Computed values

[TM] V2MnPd6 (C2/m, #12), (001)-oriented surface, 7.7 Å thick film: work function φ = 4.6 eV
[rVV10] diphosphorus trisulfide (Pmn2_1, #31), 2D sheet, layer count 3: electron affinity χ = 3.9 eV
[DFT-LDA] Zr3N (R-3c, #167), B_i^{×} center, 32-site supercell, μ_N at the N-rich limit (remark: doubtful: it includes the strain energy of another functional's geometry): ΔE_f = -0.8 eV
[DFT (r2SCAN)] Mg4Pt2Ag (R-3m, #166): heat of formation = -0.6 eV atom⁻¹